DFT results

With r²SCAN+rVV10, we obtain for perovskite SrTiO3 with 1 In for Ti and 1 F for O in 8 formula units (lowest arrangement found, stress-free, space group P1, pseudocubic axes a ≤ b ≤ c) (remark: not checked against measurements) a cell parameter a of 3.925 Å, a lattice constant b of 3.925 Å, a lattice parameter c of 3.943 Å, a volume per formula unit of 60.75 Å³, an average cation–anion–cation bond angle between linked octahedra of 167.1 ° and a maximum angular distortion of the unit cell from 90° of 0.2 °.

Calculations on an O atom (bonded to 4 In; 2.29 Å from the defect) at interstitial H (charge -1; as a hydroxyl; nearest metals Zn at 2.2 Å, Zn at 2.3 Å, In at 2.5 Å, In at 2.6 Å and In at 2.7 Å) in amorphous InGaZnO4 (cooled at 270 K/ps) with DFT (r2SCAN) (remark: such values missed their lab check; a learned potential made the glass; metals trap two of the electrons, and in HSE06 such forms are almost never as stable as charge +1; includes a lasting rearrangement of the glass) yield a ¹⁷O QCC (C_Q) of 2.12 MHz and an electric-field-gradient (EFG) asymmetry η of 0.50.

Calculations on wurtzite AlN with Sc on 27.1% of the cation sites ((0001) film at -1% biaxial strain, one quasi-random Al35Sc13N48 cell, single domain) with DFT-PBEsol (remark: not checked against measurements) yield an elastic modulus C11 of 317 GPa, an elastic modulus C12 of 153 GPa, an elastic modulus C13 of 131 GPa, an elastic modulus C33 of 245 GPa and an elastic modulus C44 of 90 GPa.

Calculations on a regular O atom near the interface of amorphous SiO2 on amorphous InGaZnO4 (3.0 Å into the amorphous SiO2 from interface 2, total charge +1, reaction: O-H → H on another O, sought towards the channel's middle) with r²SCAN + harmonic transition-state theory (remark: one path at one site in one model; only H's modes are counted; no tunnelling; not checked against measurements) yield a factor by which the reverse reaction is faster with hydrogen than with deuterium at 125 °C of 3.7 and a factor by which the reverse reaction is faster with hydrogen than with deuterium at 400 °C of 2.3.

With hybrid DFT (HSE06), we obtain for a P-for-N substitution in gallium mononitride (GaN) (charge +1, spin 1/2, about C1 symmetry, nucleus: Ga with 3 N at 1.90 to 1.92 Å and 1 P at 2.29 Å, 2.29 Å from the atom with the most spin) a ⁶⁹Ga quadrupolar coupling constant C$_{Q}$ of 40.5 MHz, an EFG asymmetry (V$_{xx}$ − V$_{yy}$)/V$_{zz}$ of 0.15, a local spin population from Voronoi analysis of 0.053 electrons, a s-orbital spin population in the atom's PAW sphere of -0.006 electrons, an atomic p spin population ρ$_{p}$ (PAW sphere) of 0.032 electrons and an atomic d spin population ρ$_{d}$ (PAW sphere) of 0.019 electrons.

Calculations on an O atom (bonded to 3 Ga; 2.75 Å from the defect) (the lower in coupling of 2 such) at an O vacancy holding one H (charge -1; as H on metal; the missing O was bonded to 3 Ga; nearest metals Ga at 1.6 Å, In at 1.8 Å, Ga at 2.1 Å, Ga at 3.1 Å and Ga at 3.4 Å) in amorphous In-Ga oxide (In:Ga = 1:5) with HSE06 on r²SCAN geometries (remark: such values missed their lab check; a learned potential made the glass; metals trap two of the electrons, and in HSE06 such forms are almost never as stable as charge +1) yield a ¹⁷O QCC (C_Q) of 4.96 MHz.

With LAK on r²SCAN geometries, we obtain for an O atom (bonded to 1 In and 3 Zn; 3.84 Å from the defect) at an O vacancy (charge +2; the missing O was bonded to 1 In, 1 Ga and 2 Zn; nearest metals Zn at 2.0 Å, Zn at 2.3 Å, In at 2.6 Å, Ga at 2.6 Å and In at 3.3 Å) in amorphous In-Ga-Zn oxide (In:Ga:Zn = 3:1:2) (remark: such values missed their lab check; a learned potential made the glass; the sign means little, as η is near 1) a ¹⁷O QCC (C_Q) of 2.02 MHz.

Calculations on La/F co-doped o-HfO$_{2}$ (nonpolar Pbcn, La on 12.5% of cation sites, F on 6.25% of anion sites) (no applied stress, one SQS realization with cell contents Hf$_{28}$La$_{4}$O$_{60}$F$_{4}$) with r²SCAN+rVV10 yield a volume per cation site of 37.50 Å³.

With r²SCAN-D4//ωB97X-D3(BJ), we obtain for the gas-phase dissociative electron attachment e⁻ + GaH2(NEt2) → GaH2⁻ + NEt2 (remark: not checked against measurements) a minimum energy thermochemically required for the reaction at 0 K of 2.06 eV.

With r²SCAN+rVV10, we obtain for one He atom in HfSiO$_{4}$ in the amorphous state (most favorable site in one cell, center to nearest glass atom 2.7 Å before insertion, shortest contact after insertion 2.72 Å for He–O, no thermal motion) (remark: a learned potential made the glass) a helium partial charge from Bader analysis of -0.01 e, a largest shift in position of a host atom of 0.02 Å and a glass deformation energy E$_{def}$ of 0.00 eV.

With ωB97M-V//ωB97X-D3(BJ), we obtain for the gas-phase dissociative electron attachment e⁻ + CoF2(OH) → CoF(OH) + F⁻ (remark: not checked against measurements) a minimum energy thermochemically required for the reaction at 0 K of -0.30 eV.

With DFT (r2SCAN), we obtain for S substituting for C at the Si-core basal-plane 30° Shockley partial in carborundum (SiC) (space group No. 186) (4H polytype, Burgers vector 1/3⟨1-100⟩, line along ⟨11-20⟩, glide plane (0001), core structure: glide set, with its core atoms paired along the line, one defect per 12.3 Å of line) a shortest interatomic distance to S at the core in charge state +2 of 2.15 Å, a Löwdin Q(S), core site, charge state +2 of -0.05 e, a distance of the lowest-energy site from the dislocation core centre, charge state +2 of 2.8 Å and a Voronoi excess volume, before segregation, of its most favourable core site at charge +2 of 7.5 %.

With r²SCAN+rVV10//rev-vdW-DF2, we obtain for the reaction CH3CH2CH* → CH3CH2C* + H* on Si-terminated PtSi(011) (axes b < a < c) (remark: the same calculation in rev-vdW-DF2 missed its lab check) an activation barrier relative to the adsorbed reactant of 1.62 eV.

Calculations on Al on Si's site next to S on O's site in α-quartz SiO2 (space group P3221) (charge -1, atom: S with 1 Si at 2.03 Å and 1 Al at 2.21 Å, part of the defect) with HSE06 ΔSCF on r²SCAN geometries (remark: such values missed their lab check, which had only other elements) yield a S 2p binding energy minus that of sulfur substituting for oxygen in charge state 0 of -1.81 eV.

Calculations on Ru_4 cluster on the clean Ti-terminated TiN(111) surface (most favorable adsorption geometry found, cluster unreacted with the surface) with RPBE (remark: the same calculation in r2SCAN+rVV10 missed its lab check; a larger cell may hold a lower, longer shape; the program warned about an electronic state; the slab's magnetism may be an artefact) yield a per-atom dissociation energy of the supported cluster into isolated adatoms of -0.05 eV and an energy cost of splitting off one atom as an isolated adatom of -0.11 eV.

Calculations on the reaction B-N + HF → B-F + H-N of one molecule with one B-N bond in H-containing amorphous SiBCN (8 at.% H, simulated as Si$_{28}$B$_{24}$N$_{54}$C$_{8}$H$_{10}$) (at a typical 1.43 Å bond making B–N–B angles of 111° and 123°, target B bonded to 3 N, leaving N to 3 B) with PBE0-D3(BJ) on r²SCAN+rVV10 geometries (remark: the same calculation in r2SCAN+rVV10 missed its lab check on reaction energies; the glass is a bond-switching model; this glass's gap and easiest reactions may be those of defects; the attacked bond doesn't fully break) yield a ΔE$_{r}$ with respect to the isolated gas molecule and the empty glass host (exothermic if < 0) of -0.06 eV.